Calculated properties

Within r2SCAN+rVV10, the ligand transfer F* + SiCl2(CH3)2 → Cl* + SiFCl(CH3)2, which hands Cl to a top Al atom (originally bonded to 4 F and 2 O) on amorphous AlOF (1.39 nm² cell) (remark: one site of one small amorphous model; the starting site has a lower form) is found to have a Bader atomic charge of the reacting fluorine atom in the transition-state structure of -0.91 e, a Bader atomic charge of the reacting silicon atom in the transition-state structure of 2.94 e and a Bader atomic charge of the reacting chlorine atom in the transition-state structure of -0.78 e. Within r2SCAN+rVV10, the etch step *Nb + *F → NbF(g) (the Nb is an adatom, and takes F from the terrace) on F-covered Nb(110) (0.8 F atoms per nm² on the terrace) (A = 1.23 nm² per surface cell) is found to have a Bader atomic charge of the reacting fluorine atom in the transition-state structure of -0.82 e. Within r2SCAN+rVV10, the ligand transfer F* + Sn(acac)2 → acac* + SnF(acac), which hands acac to a top La atom (originally bonded to 9 F) on LaF3(0001) (A = 1.33 nm² per surface cell) (remark: the saddle covers only a later part of the step) is found to have a Bader atomic charge of the reacting fluorine atom in the transition-state structure of -0.79 e and a Bader atomic charge of the reacting tin atom in the transition-state structure of 1.52 e. The etch step *IrF + *F → IrF2(g) (the Ir is an adatom, and takes F from the terrace) on F-covered Ir(111) (1.0 F atoms per nm² on the terrace) (A = 1.02 nm² per surface cell) was studied in r2SCAN+rVV10 (remark: a structure isn't fully relaxed), where its Bader atomic charge of the reacting fluorine atom in the transition-state structure equals -0.61 e. The etch step HF(g) → F (on 1 Pt) + H (on 1 Pt) (HF breaking its H-F bond) on clean Pt(111) slab (A = 1.07 nm² per surface cell) was studied in r2SCAN+rVV10 (remark: its electronic state is in doubt), where its Bader atomic charge of the reacting fluorine atom in the transition-state structure equals -0.59 e and its Bader atomic charge of the reacting hydrogen atom in the transition-state structure equals 0.30 e. The ligand transfer F* + AlCl(CH3)2 → CH3* + AlFCl(CH3), which hands CH3 to a top Hf atom (originally bonded to 6 F) on amorphous-state HfOF2 (A = 1.39 nm² per surface cell) was studied in r2SCAN+rVV10 (remark: one site of one small amorphous model), where its Bader atomic charge of the reacting fluorine atom in the transition-state structure equals -0.85 e, its Bader atomic charge of the reacting hafnium atom in the transition-state structure equals 2.85 e, its Bader atomic charge of the reacting aluminum atom in the transition-state structure equals 2.46 e and its Bader atomic charge of the reacting carbon atom in the transition-state structure equals -0.77 e. The ligand transfer F* + BBr3 → Br* + BFBr2, which hands Br to a top Al atom (originally bonded to 5 F) on α-AlF3(01-12) at its fivefold site (1.92 nm² cell) was studied in r2SCAN+rVV10, where its Bader atomic charge of the reacting fluorine atom in the transition-state structure equals -0.88 e, its Bader atomic charge of the reacting boron atom in the transition-state structure equals 2.02 e and its Bader atomic charge of the reacting bromine atom in the transition-state structure equals -0.76 e. The ligand transfer F* + SiCl4 → Cl* + SiFCl3, which hands Cl to a top Hf atom (originally bonded to 6 F) on amorphous HfF4 (1.39 nm² cell) was studied in r2SCAN+rVV10 (remark: one site of one small amorphous model), where its Bader atomic charge of the reacting fluorine atom in the transition-state structure equals -0.82 e, its Bader atomic charge of the reacting hafnium atom in the transition-state structure equals 2.86 e, its Bader atomic charge of the reacting silicon atom in the transition-state structure equals 3.03 e and its Bader atomic charge of the reacting chlorine atom in the transition-state structure equals -0.66 e. The ligand transfer F* + SiHCl(CH3)2 → Cl* + SiHF(CH3)2, which hands Cl to a top Si atom (originally bonded to 3 O and 1 F) on (101) surface of α-cristobalite SiO2 with 4.9 F/nm² (A = 1.63 nm² per surface cell) was studied in r2SCAN+rVV10, where its Bader atomic charge of the reacting fluorine atom in the transition-state structure equals -0.91 e and its Bader atomic charge of the reacting chlorine atom in the transition-state structure equals -0.73 e. The etch step *WOF + *F → WOF2(g) (the W is an adatom, and takes F from the terrace) on F-covered W(110) (8.0 F atoms per nm² on the terrace) (A = 1.13 nm² per surface cell) was studied in r2SCAN+rVV10 (remark: other bonds change too; the saddle may be that of another motion), where its Bader atomic charge of the reacting fluorine atom in the transition-state structure equals -0.72 e. The etch step *AlF2 + *F → AlF3(g) (the Al is an adatom, and takes F from the terrace) on RuAl(110) with 4.0 F per square nanometre adsorbed on its terrace (A = 1.00 nm² per surface cell) was studied in r2SCAN+rVV10 (remark: r2SCAN+rVV10's magnetism here may be an artefact), where its Bader atomic charge of the reacting fluorine atom in the transition-state structure equals -0.87 e. The ligand transfer F* + Al(CH3)3 → CH3* + AlF(CH3)2, which hands CH3 to a top Ga atom (originally bonded to 3 F and 2 O) on fluorinated β-Ga2O3(010), with 11.6 F per nm² (1.37 nm² cell) was studied in r2SCAN+rVV10 (remark: the saddle may be that of another motion; the surface is metastable, as it has a lower form), where its Bader atomic charge of the reacting fluorine atom in the transition-state structure equals -0.78 e, its Bader atomic charge of the reacting aluminum atom in the transition-state structure equals 2.40 e and its Bader atomic charge of the reacting carbon atom in the transition-state structure equals -0.36 e. Within r2SCAN+rVV10, the etch step *MoOF2 + *F → MoOF3(g) (the Mo is an adatom, and takes F from the terrace) on F-covered Mo(110) (8.0 F atoms per nm² on the terrace) (A = 1.12 nm² per surface cell) (remark: a structure isn't fully relaxed) is found to have a Bader atomic charge of the reacting fluorine atom in the transition-state structure of -0.73 e. Within r2SCAN+rVV10, the etch step *RhF + *F → RhF2(g) (the Rh is an adatom, and takes F from the terrace) on F-covered Rh(111) (4.0 F atoms per nm² on the terrace) (A = 0.99 nm² per surface cell) (remark: r2SCAN+rVV10's magnetism here may be an artefact; the saddle may be that of another motion) is found to have a Bader atomic charge of the reacting fluorine atom in the transition-state structure of -0.59 e. The ligand transfer F* + Hacac → acac* + HF, which hands acac to a top Zn atom (originally bonded to 4 F and 1 O) on fluorinated wz-ZnO(10-10), 11.9 F nm⁻² (A = 1.34 nm² per surface cell) was studied in r2SCAN+rVV10 (remark: the surface is metastable, as it has a lower form), where its Bader atomic charge of the reacting fluorine atom in the transition-state structure equals -0.76 e and its Bader atomic charge of the reacting hydrogen atom in the transition-state structure equals 0.68 e. The etch step *ReF5 + *F → ReF6(g) (the Re is an adatom, and takes F from the terrace) on F-covered Re(0001) (8.6 F atoms per nm² on the terrace) (A = 1.05 nm² per surface cell) was studied in r2SCAN+rVV10, where its Bader atomic charge of the reacting fluorine atom in the transition-state structure equals -0.65 e.